Computed values

| Crystal | System | Method | Remark | Quadrupole coupling constant C_Q of ¹¹⁵In [MHz] |
|---|---|---|---|---|
| a-InGaZnO4 (cooling rate 3 K/ps) | In atom (bonded to 6 O; 3.97 Å from the defect) at an O vacancy (charge 0; the missing O was bonded to 1 In, 1 Ga and 2 Zn; nearest metals Ga at 1.5 Å, Zn at 1.5 Å, In at 2.2 Å, Zn at 2.5 Å and Zn at 3.6 Å) | HSE06 on r2SCAN geometries | such values missed their lab check, which had only other elements; a learned potential made the glass | -315 |
| amorphous 5:1:6 indium-gallium-zinc oxide | In atom (bonded to 5 O at 2.04 to 2.28 Å), melt-quench model no. 3, without defects | LAK on r2SCAN geometries | such values missed their lab check, which had only other elements; a learned potential made the glass | -252 |
| a-InGaO (In:Ga = 3:1) | In atom (bonded to 6 O; 3.49 Å from the defect) at interstitial H (charge -1; as H on metal; nearest metals In at 1.8 Å, In at 1.9 Å, Ga at 2.8 Å, Ga at 3.2 Å and In at 3.5 Å) | LAK on r2SCAN geometries | such values missed their lab check, which had only other elements; a learned potential made the glass; usually not the lowest form at this charge; the sign means little, as η is near 1 | -232 |
| amorphous 2:1:1 indium-gallium-zinc oxide | In atom (bonded to 5 O; to 4 O without the defect; 3.86 Å from the defect) at interstitial H (charge -1; as H on metal; nearest metals In at 1.8 Å, In at 2.3 Å, Zn at 2.4 Å, Zn at 3.0 Å and Zn at 3.1 Å) | LAK on r2SCAN geometries | such values missed their lab check, which had only other elements; a learned potential made the glass; usually not the lowest form at this charge | 240 |